First-principles data

BiRh, (10-10)-oriented slab, ~7 Å thick, outermost Bi replaced by Mg by GGA-PBE → work function 3.83 eV
ordered Rb0.5K0.5CuO2 in Amm2 by GGA-PBEsol → shear modulus (Hill average) 15.99 GPa, Young's modulus (Hill average) 41.87 GPa, Poisson's ratio (Hill average) 0.309, longitudinal speed of sound in a polycrystal 4.018 km/s, transverse speed of sound in a polycrystal 2.112 km/s, elastic Debye temperature 266.9 K